compound & space group & theory & remark & result \\
\hline
InAl$_7$Sb$_8$ & C2 & r2SCAN+rVV10 & - & bulk modulus 56 GPa \\
15R-silicon carbide & - & G0W0 with the Wannier-Mott model (from r2SCAN) & with the binding by the Wannier-Mott model & energy of the lowest direct exciton by G0W0 and the Bethe-Salpeter equation 4.55 eV \\
Sr$_2$PtZn & P6$_3$/mmc & r2SCAN+rVV10 & - & formation energy -0.61 eV/atom \\
KLaTh$_2$Te$_4$ & R-3m & PBEsol & - & formation energy -1.24 eV/atom \\